Calculated properties

According to evGW@r²SCAN, POCl3 (space group Pmn2_1) (at a pressure of 1.5 GPa) has a strong-absorption onset (α = 10 μm⁻¹) of 9.464 eV, a reflectivity at 589 nm of 4.864 %, a n(589 nm) of 1.566, an Im(ñ) at 589 nm of 0.000, a n(193 nm) of 1.669 and an Im(ñ) at 193 nm of 0.000.